We ran DFT (PBEsol) on Y-doped wurtzite Zn₀.₆₇Mg₀.₃₃O with Y on 4.17% of cation sites and charge-compensating vacancies on 2.08% of cation sites (fully relaxed, one Zn₂₉Mg₁₆Y₂O₄₈ SQS, uniform switching through the layered hexagonal (P6_3/mmc) structure) (remark: the same calculation in r2SCAN+rVV10 missed its lab check; real films switch at far lower fields) and found that its Ec (intrinsic, max. path slope, forward) is 9.1 MV/cm and its intrinsic coercive field from the maximum slope of the switching path, backward is 8.1 MV/cm.

We ran DFT (PBEsol) on Nb,N-codoped polar orthorhombic Hf₀.₅Zr₀.₅O₂ (Pca2₁) with Nb on 6.25% of cation sites and N on 3.12% of anion sites (stress-free, one Hf₁₅Zr₁₅Nb₂O₆₂N₂ SQS, monodomain, 1 = long axis, 3 = polarization direction with fluorite as the nonpolar reference) (remark: not checked against measurements) and found that its 33 component of the piezoelectric stress tensor e is -1.43 C m⁻², its 31 component of the piezoelectric stress tensor e is -1.87 C m⁻², its 32 component of the piezoelectric stress tensor e is -1.77 C m⁻², its 15 component of the piezoelectric stress tensor e is -0.33 C m⁻² and its 24 component of the piezoelectric stress tensor e is 0.82 C m⁻².

We ran LAK + Boltzmann transport on L12 Al3Li(111) with a flat, clean surface (111 Å² surface supercell) (remark: the same calculation in r2SCAN missed its lab check on pure metals) and found that its non-specularity 1 − p of electron scattering (0 if specular) is 0.683, its slope of film resistivity versus inverse thickness per surface, thick-film limit is 10.08 μΩ cm nm, its drift-momentum loss fraction 1 − p on electron scattering, as calculated before relaxation (specular = 0) is 0.684 and its surface-scattering contribution to the resistivity–thickness product per surface, thick-film limit, for fully diffuse scattering (p = 0) is 14.74 μΩ cm nm.

We ran optB88-vdW//rev-vdW-DF2 on CH₃C(C)C(CH)CH₃* dissociation to CH₃C(C)CCH₃* + CH* over the Ru/Si-terminated CsCl-type RuSi(110) slab (remark: the same calculation in rev-vdW-DF2 missed its lab check) and found that its intrinsic activation energy of the surface step, from the adsorbed reactant is 1.30 eV.

We ran harmonic transition-state theory on optB88-vdW//rev-vdW-DF2 on the reaction TiF4* + Si* → TiF3* + SiF* on Si-terminated C54-TiSi2(111) precovered with 8.8 Si per nm² (simulation cell of 1.36 nm² in the surface plane) (remark: the same calculation in rev-vdW-DF2 missed its lab check on clean surfaces' barriers; the barrier may be too low, as DFT didn't follow the whole path; DFT didn't follow the whole path) and found that its lg(kf/s⁻¹) at 200 °C, site-normalised, unit coverages is 9.7, its lg(kf/s⁻¹) at 300 °C, site-normalised, unit coverages is 10.1, its lg(kf/s⁻¹) at 400 °C, site-normalised, unit coverages is 10.4 and its log10 of the reverse rate constant in s⁻¹ at 300 °C, per site at unit coverages is 9.6.

When the gas-phase dissociative ionization e⁻ + Hf(NMe2)2(NEtMe) → Hf(NMe2)(NEtMe) + NMe2⁺ + 2 e⁻ is calculated with ωB97M-V//ωB97X-D3(BJ) (remark: not checked against measurements; a ground state's spin is unsure; the ion is taken intact, though it has a lower isomer), the reaction threshold energy from thermochemistry at 0 K is 12.56 eV.

We ran r²SCAN+rVV10 on Mo(CO)₆ adsorbed on the α-cristobalite SiO₂ (101) surface with 2.4 OSiMe3 nm⁻² and 2.4 OH nm⁻² (adsorbed without dissociation, 0.61/nm²) (remark: one of several forms of this termination) and found that its adsorbate net charge from Bader analysis is -0.03 e and its VL shift upon adsorption is 0.08 eV.

We ran ωB97M-V/C-PCM//B3LYP-D4 on the aqueous cleavage of the Si-O bond of SiF3-OSi(OSiH3)3 (a cluster model of SiO2) by H3PO4 (3 further explicit waters, etchant at 1 mol/L, an alternative to the lowest path found, associative path) (remark: this method missed its lab check) and found that its Gibbs free energy barrier at 25 °C (largest rise from the reactants or any preceding minimum) is 61.3 kJ/mol.

When tetragonal (P42/nmc) ZrO2 with V on 12.5% of the cation sites and N on 6.25% of the anion sites (stress-free, one quasi-random Zr28V4O60N4 cell) is calculated with hybrid DFT (HSE06) (remark: the same calculation in r2SCAN+rVV10 missed its lab check; the tetragonal cell is distorted, and is tetragonal only on average), the tr(ε^S)/3 (static, relative) is 34.7, the minimum principal static dielectric constant (clamped, constant strain) is 20.2, the middle eigenvalue of the static dielectric tensor at fixed strain is 38.2 and the largest principal static relative permittivity ε^S is 45.7.

We ran transition-state theory on r²SCAN-D4//PBE0-D3(BJ) on the gas-phase reaction Zn(tBu)Cl → ZnHCl + Me2C=CH2 (remark: not checked against measurements) and found that its log10 of the first-order rate coefficient at the high-pressure limit, in s⁻¹, at 200 °C is -9.4, its log10 of the first-order rate coefficient at the high-pressure limit, in s⁻¹, at 300 °C is -5.3 and its log10 of the first-order rate coefficient at the high-pressure limit, in s⁻¹, at 400 °C is -2.4.

We ran ωB97X-D3(BJ) on gaseous AsH⁺ (doublet, cation of: arsenic monohydride) and found that its Hirshfeld partial charge on arsenic is 0.93 e, its Hirshfeld partial charge on hydrogen is 0.07 e, its Hirshfeld spin density on As is 0.98 and its Hirshfeld spin density on H is 0.02.

We ran PBE0-D3(BJ) on gaseous BiH2Et and found that its dipole moment μ is 0.99 D, its highest occupied molecular orbital (HOMO) energy is -6.94 eV, its computed ε_LUMO − ε_HOMO is 6.41 eV, its zero-point energy (ZPE) is 203.0 kJ/mol, its entropy at 298 K and standard pressure is 324 J/(mol K) and its harmonic wavenumber of the most intense infrared absorption is 1811 1/cm.

We ran rev-vdW-DF2 on the reaction AlCpI2* → AlCpI* + I* on Al-terminated γ-TiAl(110) (remark: this method missed its lab check; the barrier may be too low, as DFT didn't follow the whole path) and found that its intrinsic activation energy of the surface step, from the adsorbed reactant is 0.74 eV and its saddle-point energy with respect to the gaseous reactant is -1.19 eV.

When P21/c HfO₂ with 9.38% of the cations replaced by Si (zero pressure, one Hf₂₉Si₃O₆₄ SQS) is calculated with DFT (LDA) (remark: not checked against measurements), the one third of the trace of the optical dielectric tensor is 4.86.

We ran RPBE//rev-vdW-DF2 on the reaction Ru(CH3C(O)CHC(CH2)O)(acac)2* → Ru(acac)2* + CH3C(O)CHC(CH2)O* on Ru(0001) (acac: acetylacetonate) (remark: this method puts whole depositions too far uphill; close to its periodic image, so may depend on the cell's size) and found that its reaction energy at infinite separation of the adsorbed species is -0.67 eV.

We ran B2GP-PLYP-D3(BJ)//ωB97X-D3(BJ) on the gas-phase dissociation MgCl(OMe) → Mg(OMe) + Cl (remark: not checked against measurements) and found that its D_0 is 4.72 eV.

When Ti on Pt's site in free-standing monolayer 1T-PtSe2 is calculated with r²SCAN+rVV10 (remark: a lower bound, as the guest's own compounds aren't counted; not checked against measurements), the E_f(q = 0), Pt-rich, μ_Ti = μ(hcp Ti) is -2.12 eV and the E_f(q = 0), Se-rich, μ_Ti = μ(hcp Ti) is -3.19 eV.

We ran harmonic transition-state theory on optB88-vdW//rev-vdW-DF2 on the reaction CH3OH* + F* → CH3O* + HF* on Mo(110) precovered with 7.1 F per nm² (1.12 nm² cell) (remark: the same calculation in rev-vdW-DF2 missed its lab check on clean surfaces' barriers; the layer rearranges into a higher form than its reference, and a lower one may exist) and found that its lg(kf/s⁻¹) at 200 °C, site-normalised, unit coverages is 10.0, its lg(kf/s⁻¹) at 300 °C, site-normalised, unit coverages is 10.8 and its lg(kf/s⁻¹) at 400 °C, site-normalised, unit coverages is 11.4.

We ran B3LYP-D4/C-PCM on the second intermediate in the aqueous cleavage of the Si-Si bond of SiH2(OH)-Si(SiH3)(GeH3)2 (a cluster model of SiGe) by F⁻ (3 further explicit waters, etchant at 1 mol/L, associative path; at this point: with the bond broken and a new group on the center) and found that its Si-Si bond distance (bond to the leaving group) is 4.380 angstrom, its interatomic distance between Si and F in the new bond is 1.632 angstrom and its angle between the newly formed bond and the leaving-group bond is 135 deg.

We ran DFT (r2SCAN) on interstitial H near the interface of amorphous HfO2 on amorphous In2O3 (0.9 Å into the amorphous HfO2 from interface 2, bonded to 1 O at charge +1, bonded to 2 In at charge -1) (remark: one site in one model; one charge is only metastable; not converged with the cell's size; the same calculation in HSE06 missed its lab check) and found that its thermodynamic transition level ε(+1/-1) relative to the valence band maximum of amorphous In₂O₃ is 3.06 eV.

We ran CCSD(T)//ωB97X-D3(BJ) on gaseous GaCl(NMe2) (name: chloro(dimethylamido)gallium) (remark: not checked against measurements) and found that its VIE is 8.57 eV, its IP_ad is 7.22 eV, its vertical electron affinity is 1.76 eV, its adiabatic electron affinity is 2.37 eV and its vertical detachment energy of the anion is 2.96 eV.

We ran r²SCAN+rVV10 on bis(tert-butylimido)bis(dimethylamido)molybdenum adsorbed on a full inhibitor layer of aniline (bound by aniline → C6H6N* + ½ H2; 2.0 per nm²), less one molecule per cell, on pristine W(110) (lateral cell area: 1.48 nm²) (remark: not checked against measurements) and found that its E_ads of the molecule (negative = bound) is -2.56 eV.

When an O atom (bonded to C, and to Zr of the surface; O-C 1.17 Å, O-surface Zr 2.44 Å; one of 2 alike) of intact adsorbed Mo(CO)6 on bare monoclinic ZrO2(-111) (coverage 0.75 per nm²) is calculated with r²SCAN ΔSCF on r²SCAN+rVV10 geometries (remark: its lab check passed, but had no case like this), the O 1s binding energy (referenced to the vacuum level of the adsorbate-free surface, calibrated to one measured line) is 537.97 eV, the O 1s core-level shift with respect to the substrate line is 2.82 eV, the O 1s XPS shift due to initial-state effects, measured from the substrate's own peak is 2.15 eV and the final-state (screening) contribution to the O 1s binding energy shift from the substrate line is 0.67 eV.

When gaseous SiMe2(OSiMe3) (name: dimethyl(trimethylsiloxo)silicon) is calculated with ωB97M-V//ωB97X-D3(BJ) (remark: not checked against measurements), the VIE is 6.94 eV, the IP_ad is 5.61 eV, the vertical electron affinity is 0.35 eV, the adiabatic electron affinity is 1.14 eV and the vertical detachment energy of the anion is 1.78 eV.

When the P–Br pair (neutral atoms, isolated) (pair energy minus the sum of the isolated-atom energies, lowest state found) is calculated with scalar-relativistic r²SCAN (remark: not checked against measurements), the pair potential V(r) at r = 1.8 Å is -1.096 eV and the pair potential V(r) at r = 2 Å is -2.791 eV.

We ran hybrid DFT (HSE06) on Cu on Ti's site in tetragonal SrTiO3 [I4/mcm] (charge -1, spin 1, about C1 symmetry, nucleus: Ti with 6 O at 1.87 to 2.04 Å, 3.85 Å from the atom with the most spin, mean of 3 alike) (remark: hardly checked against measurements for such a metal; some of the distortion may be the host's own) and found that its isotropic hyperfine parameter a for ⁴⁷Ti is -4.94 MHz and its titanium-47 axial hyperfine parameter b, defined by A∥ = a + 2b is -0.73 MHz.

We ran scalar-relativistic CCSD(T) on an isolated pair of neutral Ne and Mn atoms (lowest electronic state found, relative to the separate atoms) (remark: not checked against measurements) and found that its pair potential V(r) at r = 2.6 Å is 0.246 eV, its pair potential V(r) at r = 2.8 Å is 0.149 eV, its pair potential V(r) at r = 3 Å is 0.087 eV and its pair potential V(r) at r = 3.25 Å is 0.041 eV.

When t-phase ZrO₂ (P42/nmc) with 6.25% Ga (cation-site basis) and 1.56% compensating O vacancies (O-site basis) (epitaxially strained to the (111) plane of the polar phase at +2% biaxial strain, in its own lowest-energy orientation, single Zr₃₀Ga₂O₆₃ SQS) is calculated with r²SCAN+rVV10 (remark: the tetragonal cell is distorted, and is tetragonal only on average), the Ga effective coordination number is 4.1, the average length of bonds to Ga is 1.903 angstrom, the Zr effective coordination number is 6.3, the average length of bonds to Zr is 2.140 angstrom, the O effective coordination number is 3.1 and the average length of bonds to O is 2.122 angstrom.

We ran r²SCAN on r²SCAN+rVV10 geometries on a surface O atom (bonded to H and Hf, and to Hf of the adsorbate; donating an H bond to O; level with the adsorbate-free surface's top heavy atom) beside intact adsorbed HfCp(NMe2)3 on amorphous HfO2 with 6.7 OH per nm² (coverage 0.84 per nm²) (remark: one small patch, and a learned potential made the glass; at best metastable, as a reacted form is lower; a bond of the surface opens) and found that its Q_Bader of O (ground state) is -1.33 e and its Bader charge on O in the core-hole state, including the charge of the hole is -1.04 e.

We ran r²SCAN-D4/SMD//B3LYP-D4 on the Ge(GeH₃)₂(OH)-SiH₃ + HO₂⁻ reaction in aqueous solution (Ge–Si bond oxidation, SiGe cluster model) (extra explicit H2O: 3, etchant: 1 mol/L, reaction type: multistep oxidation) (remark: this method missed its lab check; no saddle was found, so a constrained structure stands in for it) and found that its ΔG of TS2 vs. separated reactants (Ge–Si cleavage, 25 °C) is 17.2 kJ/mol.

When the gas-phase reaction Zr(NMe2)3(Me-amd) → Zr(NMe2)2(Me-amd) + NMe2 (Me-amd: N,N'-dimethylacetamidinato) is calculated with a collision-limit estimate on r²SCAN-D4//PBE0-D3(BJ) (remark: not checked against measurements), the common logarithm of an upper bound on the high-pressure-limit rate constant in s⁻¹ at 200 °C is -15.9, the common logarithm of an upper bound on the high-pressure-limit rate constant in s⁻¹ at 300 °C is -9.7 and the common logarithm of an upper bound on the high-pressure-limit rate constant in s⁻¹ at 400 °C is -5.3.

We ran DFT (r2SCAN) on the Σ13 (320)[001] symmetric tilt grain boundary in fcc Cu (remark: not checked against measurements) and found that its W_sep is 3.01 J/m2.